Computed values

| compound | space group | functional | result |
|---|---|---|---|
| Ga1 Ni3 Ti4 | R3̄m | DFT (r2SCAN) | v_F (rms) 1.63 10⁵ m/s; ω_p (E ∥ a) 2.60 eV; plasma frequency along the b axis 2.60 eV; intraband plasma frequency for c-axis polarisation 1.59 eV |
| ordered Zr₀.₇₅Ti₀.₂₅N | R3̄m | r²SCAN, with independent particles | 365 nm k value of the film 0.61; film RI at 365 nm 1.39 |